Calculations on GaP (F-43m) with Se on 1.56% of the P sites (3.9×10²⁰ cm⁻³) (periodic array of neutral dopants, at the undoped r2SCAN lattice, no spin-orbit coupling) with LAK on r2SCAN geometries (remark: not checked against measurements; the sampled k-points may miss some valleys) yield a Fermi energy measured from the bottom of the conduction band of 0.132 eV.

With LAK on r2SCAN geometries, we obtain for Si-doped InSb (F-43m, 9.0×10²⁰ cm⁻³, 6.25% of In sites substituted) (neutral dopants in a periodic supercell, lattice constants fixed at the undoped r2SCAN+rVV10 values, without SOC) (remark: not checked against measurements; the Fermi level is uncertain; the sampled k-points may miss some valleys) a Fermi energy measured from the bottom of the conduction band of 1.003 eV.

With HSE06 on r2SCAN geometries, we obtain for InN (P63mc) with Sn on 2.78% of the In sites (8.9×10²⁰ cm⁻³) (periodic array of neutral dopants, at the undoped r2SCAN lattice, no spin-orbit coupling) (remark: not checked against measurements) a penetration of the Fermi level into the rigid conduction band of the undoped host filled with as many electrons of 1.563 eV and an electronic density of states at EF from the undoped band structure, rigidly filled with the same number of conduction electrons of 1.5e+21 per eV per cm³.

With LAK on r2SCAN geometries, we obtain for F_O-doped cubic SrTiO₃ (Pm-3m) at 2.08% O-site occupancy (1.0×10^21 cm^-3) (periodically repeated neutral dopants, lattice constants fixed at the undoped r2SCAN values, no SOC) (remark: not checked against measurements; forms that distort the whole host were lower) a Fermi energy measured from the bottom of the conduction band of 0.146 eV.

With HSE06 on r2SCAN geometries, we obtain for Zn2SnO4 (P4122) with Cl on 3.12% of the O sites (1.5×10²¹ cm⁻³) (periodic array of neutral dopants, site beside 3 Zn and 1 Sn, at the undoped r2SCAN lattice, site symmetry 1, no spin-orbit coupling) (remark: not checked against measurements) a height of the Fermi level above the conduction band bottom in the undoped crystal with the same free-electron density and a uniform neutralising background of 1.439 eV.

With r2SCAN, we obtain for α-Ga₂O₃ (R-3c) doped with F on 1.04% of the O sites (6.5×10²⁰ cm⁻³) (periodically repeated neutral dopants, lattice constants fixed at the undoped r2SCAN values, no SOC) (remark: not checked against measurements) a Fermi energy measured from the bottom of the conduction band of 0.882 eV.

Calculations on Cl-doped HfS₂ (P3̅m1), 5.56% Cl_S, 1.7×10²¹ cm⁻³ (layered crystal in bulk form, neutral dopant superlattice, r2SCAN+rVV10 cell parameters of the undoped host, SOC excluded) with LAK on r2SCAN+rVV10 geometries (remark: not checked against measurements) yield a penetration of the Fermi level into the rigid conduction band of the undoped host filled with as many electrons of 0.179 eV and an electronic density of states at EF from the undoped band structure, rigidly filled with the same number of conduction electrons of 1.6e+22 per eV per cm³.

Calculations on Si-doped BP (F-43m, 6.7×10²⁰ cm⁻³, 1.56% of B sites substituted) (periodically repeated neutral dopants, lattice constants fixed at the undoped r2SCAN values, no SOC) with LAK on r2SCAN geometries (remark: not checked against measurements) yield a Fermi energy measured from the bottom of the conduction band of 0.184 eV.

Calculations on Sn_B-doped cubic BN (F-43m) at 3.12% B-site occupancy (2.7×10^21 cm^-3) (periodically repeated neutral dopants, lattice constants fixed at the undoped r2SCAN values, no SOC) with LAK on r2SCAN geometries (remark: not checked against measurements) yield a Fermi energy measured from the bottom of the conduction band of 0.663 eV.

Calculations on MgZnO2 (Pmc21) with Zr on 6.25% of the Mg sites (1.3×10²¹ cm⁻³) (ordered alloy, periodic array of neutral dopants, at the undoped r2SCAN lattice, no spin-orbit coupling) with HSE06 on r2SCAN geometries (remark: not checked against measurements) yield a Fermi energy measured from the bottom of the conduction band of 1.629 eV.

Calculations on S-doped BAs (F-43m, 5.7×10²⁰ cm⁻³, 1.56% of As sites substituted) (periodically repeated neutral dopants, lattice constants fixed at the undoped r2SCAN values, no SOC) with r2SCAN (remark: not checked against measurements) yield a height of the Fermi level above the conduction band bottom in the undoped crystal with the same free-electron density and a uniform neutralising background of 0.199 eV.

Calculations on MgZnO₂ (Pmc21) with 12.5% of the Zn sites occupied by Ga (2.6×10²¹ cm⁻³) (ordered alloy, periodic dopants in charge state q = 0, undoped lattice parameters from r2SCAN, w/o SOC) with r2SCAN (remark: not checked against measurements) yield a Fermi energy measured from the bottom of the conduction band of 1.555 eV.

Calculations on Ga:MgZnO₂ (Pmc2₁) at [Ga] = 6.6×10²⁰ cm⁻³, i.e. 3.12% of the Zn sites (ordered alloy, periodic dopants in charge state q = 0, undoped lattice parameters from r2SCAN, w/o SOC) with TASK on r2SCAN geometries (remark: not checked against measurements) yield a height of the Fermi level above the conduction band bottom in the undoped crystal with the same free-electron density and a uniform neutralising background of 0.691 eV.

Calculations on heavily doped β-Ga₂O₃ (C2/m) in which Ti occupies 1.67% of the Ga positions (N_Ti = 6.3×10²⁰ cm⁻³) (periodically repeated neutral dopants, site with 6 O neighbors, r2SCAN lattice constants of the pristine host, no SOC) with LAK on r2SCAN geometries (remark: not checked against measurements; dopant states pin the Fermi level, so the carrier count is an estimate) yield a penetration of the Fermi level into the rigid conduction band of the undoped host filled with as many electrons of 0.164 eV and an electronic density of states at EF from the undoped band structure, rigidly filled with the same number of conduction electrons of 4.2e+20 per eV per cm³.

Calculations on 2H-WSe2 (P63/mmc) with Cl on 1% of the Se sites (3.2×10²⁰ cm⁻³) (bulk layered crystal, periodic array of neutral dopants, at the undoped r2SCAN+rVV10 lattice, no spin-orbit coupling) with TASK on r2SCAN+rVV10 geometries (remark: not checked against measurements) yield a height of the Fermi level above the conduction band bottom in the undoped crystal with the same free-electron density and a uniform neutralising background of 0.094 eV.

With LAK on r2SCAN geometries, we obtain for rhombohedral (R3m) InGaZnO₄ in which 4% of the Zn is replaced by Ge ([Ge] = 4.9×10²⁰ cm⁻³) (host crystal with unmixed Ga and Zn layers at its undoped r2SCAN lattice constants, regularly spaced neutral dopants, without spin-orbit effects) (remark: not checked against measurements) a height of the Fermi level above the conduction band bottom in the undoped crystal with the same free-electron density and a uniform neutralising background of 1.109 eV.

Calculations on MgZnO2 (Pmc21) with Ta on 6.25% of the Zn sites (1.3×10²¹ cm⁻³) (ordered alloy, periodic array of neutral dopants, at the undoped r2SCAN lattice, site symmetry m, no spin-orbit coupling) with TASK on r2SCAN geometries (remark: not checked against measurements; another form is close in energy, and other methods may prefer it; dopant states pin the Fermi level, so the carrier count is an estimate) yield a penetration of the Fermi level into the rigid conduction band of the undoped host filled with as many electrons of 0.602 eV and an electronic density of states at EF from the undoped band structure, rigidly filled with the same number of conduction electrons of 1.5e+21 per eV per cm³.

Calculations on MgZnO₂ (Pmc21) with 6.25% of the Mg sites occupied by Al (1.3×10²¹ cm⁻³) (ordered alloy, periodic dopants in charge state q = 0, undoped lattice parameters from r2SCAN, w/o SOC) with HSE06 on r2SCAN geometries (remark: not checked against measurements) yield a Fermi energy measured from the bottom of the conduction band of 1.133 eV.

With LAK on r2SCAN geometries, we obtain for InN (space group P6_3mc) doped with 4.5×10²⁰ cm⁻³ of S replacing 1.39% of the N atoms (periodically repeated neutral dopants, lattice constants fixed at the undoped r2SCAN values, no SOC) (remark: not checked against measurements) a Fermi energy measured from the bottom of the conduction band of 1.168 eV.

With LAK on r2SCAN geometries, we obtain for Zn2SnO4 (P4122) with In on 12.5% of the Zn sites (3.1×10²¹ cm⁻³) (periodic array of neutral dopants, site beside 4 O, at the undoped r2SCAN lattice, site symmetry 2, no spin-orbit coupling) (remark: not checked against measurements; another form is close in energy, and other methods may prefer it) a penetration of the Fermi level into the rigid conduction band of the undoped host filled with as many electrons of 1.902 eV and an electronic density of states at EF from the undoped band structure, rigidly filled with the same number of conduction electrons of 3.5e+21 per eV per cm³.

With LAK on r2SCAN geometries, we obtain for anatase TiO₂ (I41/amd) containing 9.1×10²⁰ cm⁻³ substitutional W on Ti sites (3.12% site fraction) (periodically repeated neutral dopants, lattice constants fixed at the undoped r2SCAN values, no SOC) (remark: not checked against measurements; the band is ill-defined at some k-points; the Fermi level is uncertain) a Fermi energy measured from the bottom of the conduction band of 0.453 eV.

Calculations on MgZnO₂ (Pmc21) with 6.25% of the Zn sites occupied by Si (1.3×10²¹ cm⁻³) (ordered alloy, periodic dopants in charge state q = 0, undoped lattice parameters from r2SCAN, w/o SOC) with r2SCAN (remark: not checked against measurements) yield a penetration of the Fermi level into the rigid conduction band of the undoped host filled with as many electrons of 1.563 eV and an electronic density of states at EF from the undoped band structure, rigidly filled with the same number of conduction electrons of 3.4e+21 per eV per cm³.

Calculations on wurtzite CdSe (P63mc) with Ga on 6.25% of the Cd sites (1.1×10²¹ cm⁻³) (periodic array of neutral dopants, at the undoped r2SCAN+rVV10 lattice, no spin-orbit coupling) with r2SCAN (remark: not checked against measurements; the Fermi level is uncertain) yield a Fermi energy measured from the bottom of the conduction band of 1.388 eV.

Calculations on Te-doped AlAs (F-43m, 3.4×10²⁰ cm⁻³, 1.56% of As sites substituted) (periodically repeated neutral dopants, lattice constants fixed at the undoped r2SCAN values, no SOC) with LAK on r2SCAN geometries (remark: not checked against measurements) yield a height of the Fermi level above the conduction band bottom in the undoped crystal with the same free-electron density and a uniform neutralising background of 0.198 eV.

Calculations on wurtzite CdS (P63mc) with I on 6.25% of the S sites (1.2×10²¹ cm⁻³) (periodic array of neutral dopants, at the undoped r2SCAN+rVV10 lattice, no spin-orbit coupling) with LAK on r2SCAN geometries (remark: not checked against measurements) yield a penetration of the Fermi level into the rigid conduction band of the undoped host filled with as many electrons of 1.285 eV and an electronic density of states at EF from the undoped band structure, rigidly filled with the same number of conduction electrons of 2.3e+21 per eV per cm³.

With TASK on r2SCAN geometries, we obtain for BP (F-43m) with 6.25% of the B atoms replaced by C (2.7×10²¹ cm⁻³) (periodically repeated neutral dopants, lattice constants fixed at the undoped r2SCAN values, no SOC) (remark: not checked against measurements) a penetration of the Fermi level into the rigid conduction band of the undoped host filled with as many electrons of 0.496 eV and an electronic density of states at EF from the undoped band structure, rigidly filled with the same number of conduction electrons of 8.7e+21 per eV per cm³.

With TASK on r2SCAN geometries, we obtain for InN (P63mc) with Ge on 6.25% of the In sites (2.0×10²¹ cm⁻³) (periodic array of neutral dopants, at the undoped r2SCAN lattice, no spin-orbit coupling) (remark: not checked against measurements) a Fermi energy measured from the bottom of the conduction band of 2.083 eV.

Calculations on Hf-doped InP (F-43m, 6.1×10²⁰ cm⁻³, 3.12% of In sites substituted) (neutral dopants in a periodic supercell, lattice constants fixed at the undoped r2SCAN+rVV10 values, without SOC) with LAK on r2SCAN geometries (remark: not checked against measurements; the band is ill-defined, so it's taken as rigid; dopant states pin the Fermi level, so the carrier count is an estimate) yield a Fermi energy measured from the bottom of the conduction band of 0.202 eV.

With LAK on r2SCAN geometries, we obtain for heavily Sb-doped diamond (Fd-3m, doping concentration 5.5 × 10²¹ cm⁻³, 3.12% of C lattice sites) (periodically repeated neutral dopants, lattice constants fixed at the undoped r2SCAN values, no SOC) (remark: not checked against measurements) a height of the Fermi level above the conduction band bottom in the undoped crystal with the same free-electron density and a uniform neutralising background of 0.633 eV.

Calculations on BAs (F-43m) with 3.12% of the As atoms replaced by Se (1.1×10²¹ cm⁻³) (periodically repeated neutral dopants, lattice constants fixed at the undoped r2SCAN values, no SOC) with r2SCAN (remark: not checked against measurements) yield a penetration of the Fermi level into the rigid conduction band of the undoped host filled with as many electrons of 0.301 eV and an electronic density of states at EF from the undoped band structure, rigidly filled with the same number of conduction electrons of 6.7e+21 per eV per cm³.

With r2SCAN, we obtain for Te-doped AlP (F-43m, 3.8×10²⁰ cm⁻³, 1.56% of P sites substituted) (periodically repeated neutral dopants, lattice constants fixed at the undoped r2SCAN values, no SOC) (remark: not checked against measurements) a Fermi energy measured from the bottom of the conduction band of 0.222 eV.

With LAK on r2SCAN geometries, we obtain for Si-substituted InAlP₂ (P-4m2, 12.5% of the In sublattice, dopant concentration 1.4×10²¹ cm⁻³) (ordered alloy, periodic dopants in charge state q = 0, undoped lattice parameters from r2SCAN, w/o SOC) (remark: not checked against measurements) a penetration of the Fermi level into the rigid conduction band of the undoped host filled with as many electrons of 0.358 eV and an electronic density of states at EF from the undoped band structure, rigidly filled with the same number of conduction electrons of 7.4e+21 per eV per cm³.